{"formula": "aqueous [Co(C3H3N2)(H2O)5]²⁺", "case": "octahedral, quintet, ligand bound by 1 ring N; ligand, in any protonation state: imidazole", "xc": "ωB97M-V/SMD//B3LYP-D4 with no outer waters", "remark": "a ligand is largely a radical, so the oxidation state is only formal", "HOMO energy level (E_HOMO) [eV]": -9.936, "ε_LUMO (orbital may be diffuse) [eV]": -2.427, "continuum solvation free energy ΔG_solv [kJ mol⁻¹]": -889.7, "molecular dipole moment referenced to the center of mass [D]": 11.37}
{"formula": "aqueous species Co(C2H7NO)(OH)(H2O)3⁺", "case": "octahedral, quartet, ligand bound by 1 alcohol OH and 1 amine N, protonated at coordinated alcohol O; ligand, in any protonation state: ethanolamine", "xc": "ωB97M-V/SMD//B3LYP-D4 with no outer waters", "HOMO energy level (E_HOMO) [eV]": -9.179, "ε_LUMO (orbital may be diffuse) [eV]": 0.581, "continuum solvation free energy ΔG_solv [kJ mol⁻¹]": -322.1, "molecular dipole moment referenced to the center of mass [D]": 6.22}
{"formula": "[Fe(CN)2(H2O)4] in water", "case": "octahedral, quintet, ligand bound by 2 C; ligand, in any protonation state: cyanide", "xc": "ωB97M-V/SMD//B3LYP-D4 with no outer waters", "HOMO energy level (E_HOMO) [eV]": -8.646, "ε_LUMO (orbital may be diffuse) [eV]": 0.676, "continuum solvation free energy ΔG_solv [kJ mol⁻¹]": -161.3, "dipole moment μ [D]": 3.47}
{"formula": "aqueous species Al(C2H6O7P2)(H2O)5⁺", "case": "octahedral, singlet, ligand bound by 1 phosphoryl O, protonated at alcohol O and phosphoryl O ×2; ligand, in any protonation state: 1-hydroxyethane-1,1-diphosphonate", "xc": "ωB97M-V/SMD//B3LYP-D4 with no outer waters", "HOMO energy level (E_HOMO) [eV]": -9.800, "ε_LUMO (orbital may be diffuse) [eV]": 0.394, "continuum solvation free energy ΔG_solv [kJ mol⁻¹]": -544.4, "molecular dipole moment referenced to the center of mass [D]": 28.59}
{"formula": "[Ru(NH2OH)2(H2O)4]2+ in water", "case": "octahedral, singlet, ligand bound by 2 amine N, protonated at O on N ×2; ligand, in any protonation state: hydroxylamine", "xc": "ωB97M-V/SMD//B3LYP-D4 with no outer waters", "HOMO energy level (E_HOMO) [eV]": -8.404, "ε_LUMO (orbital may be diffuse) [eV]": 0.411, "continuum solvation free energy ΔG_solv [kJ mol⁻¹]": -885.0, "molecular dipole moment referenced to the center of mass [D]": 5.16}
{"formula": "[TiO(C2H2O4)(H2O)4]2+ in water", "case": "distorted octahedral, singlet, ligand bound by 1 carboxyl O, protonated at carboxyl O ×2; ligand, in any protonation state: oxalate", "xc": "ωB97M-V/SMD//B3LYP-D4 with no outer waters", "HOMO energy level (E_HOMO) [eV]": -11.829, "ε_LUMO (orbital may be diffuse) [eV]": -0.268, "continuum solvation free energy ΔG_solv [kJ mol⁻¹]": -903.1, "molecular dipole moment referenced to the center of mass [D]": 7.58}
{"formula": "SiO2(C2H3O2)(OH)²⁻ ion in water solution", "case": "tetrahedral, singlet, ligand bound by 1 carboxyl O; ligand, in any protonation state: acetate", "xc": "ωB97M-V/SMD//B3LYP-D4 with no outer waters", "HOMO energy level (E_HOMO) [eV]": -8.860, "ε_LUMO (orbital may be diffuse) [eV]": 0.959, "continuum solvation free energy ΔG_solv [kJ mol⁻¹]": -928.2, "molecular dipole moment referenced to the center of mass [D]": 6.48}
{"formula": "[MoF6(H2O)] in water", "case": "capped trigonal prismatic, singlet", "xc": "ωB97M-V/SMD//B3LYP-D4 with no outer waters", "HOMO energy level (E_HOMO) [eV]": -13.177, "ε_LUMO (orbital may be diffuse) [eV]": -2.815, "continuum solvation free energy ΔG_solv [kJ mol⁻¹]": -49.9, "dipole moment μ [D]": 6.26}
{"formula": "[Ga(C2HO4)(H2O)5]2+ in water", "case": "octahedral, singlet, ligand bound by 1 carboxyl O, protonated at carboxyl O; ligand, in any protonation state: oxalate", "xc": "ωB97M-V/SMD//B3LYP-D4 with no outer waters", "HOMO energy level (E_HOMO) [eV]": -10.779, "ε_LUMO (orbital may be diffuse) [eV]": 0.192, "continuum solvation free energy ΔG_solv [kJ mol⁻¹]": -1077.9, "molecular dipole moment referenced to the center of mass [D]": 26.34}
{"formula": "C6H4N3 monoanion in an aqueous medium", "case": "singlet; ligand, in any protonation state: benzotriazole", "xc": "ωB97M-V/SMD//B3LYP-D4 with no outer waters", "HOMO energy level (E_HOMO) [eV]": -8.042, "ε_LUMO (orbital may be diffuse) [eV]": 1.337, "continuum solvation free energy ΔG_solv [kJ mol⁻¹]": -246.2, "molecular dipole moment referenced to the center of mass [D]": 9.48}
{"formula": "aqueous [VO(O2)(OH)(H2O)3]", "case": "distorted pentagonal bipyramidal, singlet, ligand bound by 2 O; ligand, in any protonation state: peroxide", "xc": "ωB97M-V/SMD//B3LYP-D4 with no outer waters", "HOMO energy level (E_HOMO) [eV]": -9.235, "ε_LUMO (orbital may be diffuse) [eV]": 0.180, "continuum solvation free energy ΔG_solv [kJ mol⁻¹]": -136.9, "dipole moment μ [D]": 9.40}
{"formula": "aqueous [Ni(SO4)(H2O)5]", "case": "octahedral, triplet, ligand bound by 1 sulfuryl O; ligand, in any protonation state: sulfate", "xc": "ωB97M-V/SMD//B3LYP-D4 with no outer waters", "HOMO energy level (E_HOMO) [eV]": -9.886, "ε_LUMO (orbital may be diffuse) [eV]": 0.527, "continuum solvation free energy ΔG_solv [kJ mol⁻¹]": -339.6, "dipole moment μ [D]": 27.33}
{"formula": "[Ru(NCS)(H2O)5]2+ in water", "case": "octahedral, doublet, ligand bound by 1 N; ligand, in any protonation state: thiocyanate", "xc": "ωB97M-V/SMD//B3LYP-D4 with no outer waters", "HOMO energy level (E_HOMO) [eV]": -8.832, "ε_LUMO (orbital may be diffuse) [eV]": -2.023, "molecular dipole moment referenced to the center of mass [D]": 21.57}
{"formula": "aqueous species TaO(C2H4NO2)(OH)3⁻", "case": "distorted octahedral, singlet, ligand bound by 1 amine N and 1 carboxyl O; ligand, in any protonation state: glycinate", "xc": "ωB97M-V/SMD//B3LYP-D4 with no outer waters", "HOMO energy level (E_HOMO) [eV]": -10.044, "ε_LUMO (orbital may be diffuse) [eV]": 0.869, "continuum solvation free energy ΔG_solv [kJ mol⁻¹]": -326.7, "molecular dipole moment referenced to the center of mass [D]": 7.34}
{"formula": "[Cd(C6H4O2)(H2O)3] in water", "case": "distorted square pyramidal, singlet, ligand bound by 2 phenolic O; ligand, in any protonation state: catecholate", "xc": "ωB97M-V/SMD//B3LYP-D4 with no outer waters", "HOMO energy level (E_HOMO) [eV]": -7.024, "ε_LUMO (orbital may be diffuse) [eV]": 0.439, "continuum solvation free energy ΔG_solv [kJ mol⁻¹]": -228.8, "dipole moment μ [D]": 17.59}
{"formula": "[CuI(H2O)3] in water", "case": "distorted tetrahedral, singlet", "xc": "ωB97M-V/SMD//B3LYP-D4 with no outer waters", "HOMO energy level (E_HOMO) [eV]": -8.079, "ε_LUMO (orbital may be diffuse) [eV]": 0.544, "continuum solvation free energy ΔG_solv [kJ mol⁻¹]": -114.0, "dipole moment μ [D]": 11.09}
{"formula": "aqueous species GeCl4(OH)(H2O)⁻", "case": "octahedrally coordinated, singlet spin state", "xc": "ωB97M-V/SMD//B3LYP-D4 with no outer waters", "HOMO energy level (E_HOMO) [eV]": -9.898, "ε_LUMO (orbital may be diffuse) [eV]": -0.025, "continuum solvation free energy ΔG_solv [kJ mol⁻¹]": -234.2, "molecular dipole moment referenced to the center of mass [D]": 6.53}
{"formula": "aqueous [Ni(C3H4N2)2(H2O)4]²⁺", "case": "octahedral, triplet, ligand bound by 2 ring N, protonated at ring N ×2; ligand, in any protonation state: pyrazole", "xc": "ωB97M-V/SMD//B3LYP-D4 with no outer waters", "HOMO energy level (E_HOMO) [eV]": -9.806, "ε_LUMO (orbital may be diffuse) [eV]": 0.483, "continuum solvation free energy ΔG_solv [kJ mol⁻¹]": -781.8, "molecular dipole moment referenced to the center of mass [D]": 7.58}
{"formula": "Ag(S2O3)2³⁻ ion in water solution", "case": "linear, singlet, ligand bound by 2 S; ligand, in any protonation state: thiosulfate", "xc": "ωB97M-V/SMD//B3LYP-D4 with no outer waters", "HOMO energy level (E_HOMO) [eV]": -8.246, "ε_LUMO (orbital may be diffuse) [eV]": 0.652, "continuum solvation free energy ΔG_solv [kJ mol⁻¹]": -1505.6, "molecular dipole moment referenced to the center of mass [D]": 10.58}
{"formula": "aqueous [CoF(H2O)5]⁺", "case": "octahedral, quartet", "xc": "ωB97M-V/SMD//B3LYP-D4 with no outer waters", "HOMO energy level (E_HOMO) [eV]": -9.851, "ε_LUMO (orbital may be diffuse) [eV]": 0.475, "continuum solvation free energy ΔG_solv [kJ mol⁻¹]": -364.3, "molecular dipole moment referenced to the center of mass [D]": 8.16}
{"formula": "aqueous [Pb(H3SiO4)(H2O)3]⁺", "case": "distorted seesaw, singlet, ligand bound by 1 O, protonated at O ×3; ligand, in any protonation state: silicate", "xc": "ωB97M-V/SMD//B3LYP-D4 with no outer waters", "HOMO energy level (E_HOMO) [eV]": -10.775, "ε_LUMO (orbital may be diffuse) [eV]": 0.526, "continuum solvation free energy ΔG_solv [kJ mol⁻¹]": -372.9, "molecular dipole moment referenced to the center of mass [D]": 10.31}
{"formula": "[Au(C6H4N3)(H2O)] in water", "case": "linear, singlet, ligand bound by 1 ring N; ligand, in any protonation state: benzotriazole", "xc": "ωB97M-V/SMD//B3LYP-D4 with no outer waters", "HOMO energy level (E_HOMO) [eV]": -8.515, "ε_LUMO (orbital may be diffuse) [eV]": 0.772, "continuum solvation free energy ΔG_solv [kJ mol⁻¹]": -110.2, "dipole moment μ [D]": 14.22}
{"formula": "aqueous C3H8NO3⁺", "case": "singlet, protonated at alcohol O, amine N and carboxyl O; ligand, in any protonation state: L-serinate", "xc": "ωB97M-V/SMD//B3LYP-D4 with no outer waters", "HOMO energy level (E_HOMO) [eV]": -10.871, "ε_LUMO (orbital may be diffuse) [eV]": 0.799, "continuum solvation free energy ΔG_solv [kJ mol⁻¹]": -323.8, "molecular dipole moment referenced to the center of mass [D]": 8.11}
{"formula": "C3H10N2 in aqueous solution", "case": "singlet; ligand, in any protonation state: 1,3-diaminopropane", "xc": "ωB97M-V/SMD//B3LYP-D4 with no outer waters", "HOMO energy level (E_HOMO) [eV]": -8.864, "ε_LUMO (orbital may be diffuse) [eV]": 1.436, "continuum solvation free energy ΔG_solv [kJ mol⁻¹]": -39.0, "dipole moment μ [D]": 2.44}
{"formula": "aqueous species Ce(C2H4NO2)(OH)(H2O)5⁺", "case": "distorted dodecahedral, doublet, ligand bound by 1 amine N and 1 carboxyl O; ligand, in any protonation state: glycinate", "xc": "ωB97M-V/SMD//B3LYP-D4 with no outer waters", "HOMO energy level (E_HOMO) [eV]": -8.310, "ε_LUMO (orbital may be diffuse) [eV]": 0.330, "continuum solvation free energy ΔG_solv [kJ mol⁻¹]": -514.6, "molecular dipole moment referenced to the center of mass [D]": 23.40}
{"formula": "aqueous [Cu(N2H4)(H2O)2]⁺", "case": "T-shaped, singlet, ligand bound by 1 amine N; ligand, in any protonation state: hydrazine", "xc": "ωB97M-V/SMD//B3LYP-D4 with no outer waters", "HOMO energy level (E_HOMO) [eV]": -9.005, "ε_LUMO (orbital may be diffuse) [eV]": 0.537, "continuum solvation free energy ΔG_solv [kJ mol⁻¹]": -278.6, "molecular dipole moment referenced to the center of mass [D]": 3.74}
{"formula": "[CrCl2(H2O)3] in water", "case": "square pyramidal, quintet", "xc": "ωB97M-V/SMD//B3LYP-D4 with no outer waters", "HOMO energy level (E_HOMO) [eV]": -8.392, "ε_LUMO (orbital may be diffuse) [eV]": 0.399, "continuum solvation free energy ΔG_solv [kJ mol⁻¹]": -121.4, "dipole moment μ [D]": 7.25}
{"formula": "aqueous [Pb(C6H4N3)(H2O)5]⁺", "case": "roughly pentagonal pyramidal, singlet, ligand bound by 1 ring N; ligand, in any protonation state: benzotriazole", "xc": "ωB97M-V/SMD//B3LYP-D4 with no outer waters", "HOMO energy level (E_HOMO) [eV]": -8.658, "ε_LUMO (orbital may be diffuse) [eV]": 0.605, "continuum solvation free energy ΔG_solv [kJ mol⁻¹]": -310.3, "molecular dipole moment referenced to the center of mass [D]": 5.84}
{"formula": "[Ce(C3H3O4)(H2O)7]2+ in water", "case": "capped square antiprismatic, doublet, ligand bound by 2 carboxyl O, protonated at carboxyl O; ligand, in any protonation state: malonate", "xc": "ωB97M-V/SMD//B3LYP-D4 with no outer waters", "HOMO energy level (E_HOMO) [eV]": -9.198, "ε_LUMO (orbital may be diffuse) [eV]": 0.216, "continuum solvation free energy ΔG_solv [kJ mol⁻¹]": -1067.3, "molecular dipole moment referenced to the center of mass [D]": 29.86}
{"formula": "[Ce(C4H4O6)(H2O)6]2+ in water", "case": "square antiprismatic, singlet, ligand bound by 1 alcohol O and 1 carboxyl O, protonated at alcohol O and carboxyl O; ligand, in any protonation state: L-tartrate", "xc": "ωB97M-V/SMD//B3LYP-D4 with no outer waters", "HOMO energy level (E_HOMO) [eV]": -10.110, "ε_LUMO (orbital may be diffuse) [eV]": -2.134, "continuum solvation free energy ΔG_solv [kJ mol⁻¹]": -1032.1, "molecular dipole moment referenced to the center of mass [D]": 28.80}
{"formula": "aqueous species VF5(OH)⁻", "case": "octahedrally coordinated, singlet spin state", "xc": "ωB97M-V/SMD//B3LYP-D4 with no outer waters", "HOMO energy level (E_HOMO) [eV]": -12.026, "ε_LUMO (orbital may be diffuse) [eV]": -2.066, "continuum solvation free energy ΔG_solv [kJ mol⁻¹]": -232.9, "molecular dipole moment referenced to the center of mass [D]": 4.36}
{"formula": "aqueous species Ba(C6H5O7)(H2O)5⁻", "case": "distorted dodecahedral, singlet, ligand bound by 1 alcohol OH and 2 carboxyl O, protonated at coordinated alcohol O; ligand, in any protonation state: citrate", "xc": "ωB97M-V/SMD//B3LYP-D4 with no outer waters", "HOMO energy level (E_HOMO) [eV]": -9.364, "ε_LUMO (orbital may be diffuse) [eV]": 0.393, "continuum solvation free energy ΔG_solv [kJ mol⁻¹]": -548.6, "molecular dipole moment referenced to the center of mass [D]": 33.67}